- bare GaN(10-10) surface, band of the torsion of CH3 bonded to Si (one mode per cell) at the reacting site after the step SiMe3(NMe2) → SiMe3* + NMe2*, 1.0 nm² cell: PBEsol (remark: not checked against measurements; the product may have lower forms; rough, from few k-points) per-cell infrared absorption intensity summed over x and y in the surface plane 0.1 km/mol
- SrTiO3 in the amorphous state, reaction Sr-O + H2 → Sr-H + H-O of one molecule with one Sr-O bond, lowest found in a search over such bonds: r²SCAN on r²SCAN+rVV10 geometries (remark: the same calculation in r2SCAN+rVV10 missed its lab check on reaction energies; a learned potential made the glass; the search is unsure in glasses with a metal; reducing the cations instead may be far more favourable; the attacked bond doesn't fully break) reaction energy relative to the gas-phase molecule and the pristine glass (negative = exothermic) 0.21 eV
- V2AlC (space group P63/mmc), Bi migration by the vacancy mechanism, on Al's site, paired with a vacancy of Al: RPBE on r²SCAN geometries (remark: the same calculation in r2SCAN missed its lab check; may not be converged with the cell's size) Ea for diffusion at constant cv 0.22 eV
- a Ge dangling bond (backed by two Ge and one O) near the interface of GeO2 on Ge(001), 0.9 Å into the Ge from interface 1, total charge 0, reaction: Ge• + HF → Ge-F + H: RPBE (remark: one path at one site in one model; an end point may not be fully relaxed; not checked against measurements) ΔE_rxn (separated reactants → separated products) 1.82 eV
- the gas-phase oxidative addition Mo(EtCp)2 + CH4 → MoH(EtCp)2(CH3): PW6B95-D3(BJ)//ωB97X-D3(BJ) (remark: the same calculation in ωB97M-V missed its lab check on transition metals' reaction enthalpies) 298 K reaction enthalpy -17.9 kJ/mol
- homogeneous gas reaction in which WHF5 and SiH4 swap ligands to yield WH2F4 and SiH3F: ωB97M-V//ωB97X-D3(BJ) (remark: not checked against measurements) 298 K reaction enthalpy -35.9 kJ/mol, free enthalpy of reaction ΔrG at 100 °C and 1 bar -37.8 kJ/mol, free enthalpy of reaction ΔrG at 200 °C and 1 bar -38.5 kJ/mol, free enthalpy of reaction ΔrG at 300 °C and 1 bar -39.2 kJ/mol, free enthalpy of reaction ΔrG at 400 °C and 1 bar -39.9 kJ/mol
- amorphous Ga-Zn mixed oxide with a molar Ga-to-Zn ratio of 1:5, Ga atom (neighbours O at 1.81, 1.82, 1.86 and 1.88 Å; nearest metal Zn at 2.87 Å; 4.73 Å from the defect) at an O vacancy holding one H (charge 0; as H on metal; the missing O was bonded to 1 Ga and 2 Zn; nearest metals Ga at 1.8 Å, Zn at 1.9 Å, Zn at 1.9 Å, Zn at 3.2 Å and Zn at 3.3 Å): r2SCAN (remark: not checked against measurements; a learned potential made the glass; it may ionize in a larger cell; this method's Ga and In couplings were 30 to 70% too small in two measured radicals; the isotropic part lacks core polarization; this form is never the stable one in HSE06) isotropic hyperfine parameter for ⁶⁹Ga 48.6 MHz, principal ⁶⁹Ga hyperfine coupling constant of smallest magnitude 46.8 MHz, intermediate-magnitude principal value of the ⁶⁹Ga hyperfine tensor 47.3 MHz, largest-magnitude principal component of the gallium-69 hyperfine interaction 51.6 MHz
- amorphous Ga-Zn mixed oxide with a molar Ga-to-Zn ratio of 5:1, Ga atom (bonded to 4 O; to 5 O without the defect; 2.28 Å from the defect) at an O vacancy (charge 0; the missing O was bonded to 3 Ga; nearest metals Ga at 1.5 Å, Ga at 1.6 Å, Ga at 2.3 Å, Ga at 3.4 Å and Ga at 3.4 Å): HSE06 on r²SCAN geometries (remark: such values missed their lab check; a learned potential made the glass) C_Q(⁷¹Ga) -16.3 MHz
- Ga2O3 in the amorphous state, O atom (bonded to 3 Ga; 2.79 Å from the defect) at interstitial H (charge +1; as a hydroxyl; nearest metals Ga at 2.5 Å, Ga at 2.5 Å, Ga at 2.8 Å, Ga at 2.9 Å and Ga at 3.2 Å): LAK on r²SCAN geometries (remark: such values missed their lab check; a learned potential made the glass; includes a lasting rearrangement of the glass) ¹⁷O NMR quadrupolar coupling parameter C_Q 4.46 MHz
- N adatom on clean IrO2(110), coverage 0.83 per nm²: vdW-DF2 (remark: the thin slab distorts; at best metastable, as a reacted form is lower in r2SCAN+rVV10; a bond of the surface opens) d_min(N_ads-Ir_surf) 1.94 Å
- 3-layer stack of α-In2Se3-type In2S3 (fourfold side down) in AbBcA BcCaB CaAbC stacking, sites lettered from the bottom, anions in capitals: optB86b-vdW (remark: not checked against measurements; rough, as the gap is nearly or fully closed) mean on-site electrostatic potential of layer 2 with respect to that of layer 1 (layers labeled from the bottom) -761.5 mV, mean on-site electrostatic potential of layer 3 with respect to that of layer 2 (layers labeled from the bottom) -738.4 mV
- hydroxylated bixbyite Y2O3(111) surface with 3.1 bridging OH groups per nm², C atom (in C6H18N3Ti; bonded to 3 H and N; one of 6 alike) of the adsorbed product of the step O-H* + Ti(NMe2)4 → O-Ti(NMe2)3* + HNMe2, coverage 0.52 per nm²: HSE06 ΔSCF on r²SCAN+rVV10 geometries (remark: not checked against measurements; the product may have lower forms) shift of the C 1s binding energy relative to C bonded to 3 H and N in gaseous Ti(NMe2)4, mean over 8 alike atoms -1.00 eV
- perovskite CaTiO3 with 6 Nd for Ca and 6 Al for Ti in 8 formula units, one quasi-random cell, stress-free, space group Pm, pseudocubic axes a ≤ b ≤ c: PBEsol on r²SCAN+rVV10 geometries (remark: not checked against measurements) site-averaged aa component of the Al Born effective charge tensor 2.93 e, average Born effective charge of Al along the b axis 3.19 e, mean Born effective charge Z*cc of Al 3.23 e, site-averaged aa component of the Ti Born effective charge tensor 6.67 e, average Born effective charge of Ti along the b axis 5.20 e, mean Born effective charge Z*cc of Ti 5.11 e
- H_i in a-In-Ge-O (In:Ge = 5:1), 155-atom sample no. 5: r²SCAN + transition-state theory (remark: a learned potential made the glass; the activation energy is too high, to judge by measurements on In-Ga-Zn oxides) common logarithm of the defect's diffusion coefficient in cm² s⁻¹, charge state +1, 100 °C -17.8, common logarithm of the defect's diffusion coefficient in cm² s⁻¹, charge state +1, 200 °C -14.5, common logarithm of the defect's diffusion coefficient in cm² s⁻¹, charge state +1, 300 °C -12.3, common logarithm of the defect's diffusion coefficient in cm² s⁻¹, charge state +1, 400 °C -10.8
- hafnium nitride (space group Fm-3m), V_Hf–Ar complex, Ar next to 6 N and 12 Hf, including the vacancy's formation, Ar taken from Ar gas, removed Hf referred to the pure element: RPBE on rescaled r²SCAN geometries (remark: not checked against measurements) solution energy without ZPE correction 7.18 eV, solution energy with zero-point vibrational energy (ZPVE) evaluated at the r2SCAN level 7.24 eV
- crystalline InP (F-43m) containing 6.25 Sn_P impurities per hundred P sites (1.2×10²¹ cm⁻³), periodic array of neutral dopants, at the undoped r2SCAN+rVV10 lattice: r2SCAN (remark: not checked against measurements) mean linear eigenstrain of the cell 0.675 %, dopant-induced linear strain normalized to dopant density 5.51 Å³, calculated strain-only band gap change ΔEg on doping -0.118 eV
- 2H-aluminum nitride, point defect Sr_Al, net spin 2 μB at charge +1 and 1 μB at charge 0: HISS (remark: such values missed their lab check) FWHM at 0 K of the luminescence from electron capture by a centre of charge +1 0.52 eV
- AlCl3(pyridine) → AlCl3 + pyridine, isolated molecules, py: pyridine: CCSD(T)//ωB97X-D3(BJ) (remark: not checked against measurements) dissociation energy at 0 K 1.77 eV
- 4H-silicon carbide, As_Si-S_C associate, 4H polytype, charge +1, on the Si site with 4 C at 1.89 to 1.90 Å and the C site with 4 Si at 1.88 to 1.90 Å, atom: C with 3 Si at 1.86 to 1.92 Å and 1 As at 1.92 Å, 1.9 Å from the defect: r²SCAN ΔSCF (remark: such values missed their lab check) C 1s core-level shift relative to the same site in the perfect crystal 0.60 eV, ΔEB(C 1s) relative to the perfect-crystal C site average 0.63 eV, initial-state contribution to the C 1s core-level shift relative to the same site in the perfect crystal 0.87 eV, final-state relaxation contribution to the C 1s BE shift from the perfect-lattice value at the same site -0.27 eV
- m-hafnium oxide, Sn_Hf-Cu_i associate, in its lowest form at each charge: HSE06 (remark: the supercell may bias an open shell's anisotropy; not checked against measurements) defect level E(+2/+1) − Ev, hydrostatic strain with ΔV/V₀ = -1.5% 2.459 eV, defect level E(+2/+1) − Ev, hydrostatic strain with ΔV/V₀ = +1.5% 2.464 eV, thermodynamic transition level ε(+2/+1) relative to the valence band maximum under -2% biaxial strain in the (001) plane 2.388 eV, thermodynamic transition level ε(+2/+1) relative to the valence band maximum under +2% biaxial strain in the (001) plane 2.531 eV, ε(+2/+1) − E_VBM under [100] uniaxial stress at -1% strain 2.444 eV, ε(+2/+1) − E_VBM under [100] uniaxial stress at +1% strain 2.479 eV
- Zn on the Si site near the a-SiO2/a-InGaZnO4 heterointerface (interface model 2), 1.9 Å into the amorphous SiO2 from interface 2, at a site bonded to 4 O: r2SCAN (remark: one site in one model; includes a wider rearrangement of the stack; involves a charge at which the stack's own anions bond to each other; not converged with the cell's size; the same calculation in HSE06 missed its lab check) (0/-2) charge transition level above the a-InGaZnO4 VBM 0.80 eV
- α-quartz SiO2 (space group P3221), F on O's site next to Hf on Si's site, net spin 0 μB at charge +1 and 1 μB at charge 0, in a metastable form at charge +1: DD-r²SCAN (remark: it has rearranged away from the named sites; one charge is never the lowest (negative U); one vibration describes it poorly; such values missed their lab check) HR factor, q = +1, starting at the q = 0 geometry 120, energy of the effective phonon mode at charge +1, 1D configuration coordinate for the +1/0 transition 34 meV, HR factor, q = 0, starting at the q = +1 geometry 68, energy of the effective phonon mode at charge 0, 1D configuration coordinate for the +1/0 transition 30 meV, emission bandwidth at 0 K for hole capture by a center of charge 0 0.75 eV
- amorphous In-Ga mixed oxide with a molar In-to-Ga ratio of 1:2, In atom (neighbours O at 2.14, 2.15, 2.20 and 2.22 Å; H at 2.42 Å; nearest metal Ga at 3.02 Å; 2.26 Å from the defect) with the most spin in its sphere at an O vacancy holding one H (charge 0; as H on metal; the missing O was bonded to 1 In and 3 Ga; nearest metals Ga at 1.4 Å, Ga at 2.2 Å, In at 2.3 Å, Ga at 2.7 Å and Ga at 3.3 Å): r2SCAN (remark: not checked against measurements; a learned potential made the glass; it may ionize in a larger cell; this method's Ga and In couplings were 30 to 70% too small in two measured radicals; the isotropic part lacks core polarization; this form is never the stable one in HSE06) isotropic part of the ¹¹⁵In hyperfine tensor 5629 MHz, ¹¹⁵In A-tensor principal value (smallest by absolute value) 5557 MHz, intermediate-magnitude principal value of the ¹¹⁵In hyperfine tensor 5561 MHz, strongest principal hyperfine coupling to the indium-115 nucleus 5769 MHz
- La/W co-substituted rutile TiO2 (2 La and 1 W per 16 f.u., each replacing one Ti), lowest arrangement found, stress-free, space group P1, the ideal rutile cell's axes a ≤ b: LDA (remark: not checked against measurements; the rutile cell is partly reconstructed; the rutile cell can't hold a distortion that may lower it; undoped rutile TiO2 comes out much too soft; includes local shifts around the defects) average polar displacement of Ti along a 0.132 Å, average polar displacement of Ti along b 0.128 Å, average polar shift of Ti in the c direction 0.129 Å